{"formula": "ZrSi₅N₈", "sg": "R-3m", "xc": "r²SCAN", "hole effective mass m_h* harmonically averaged over directions [m_e]": 0.654}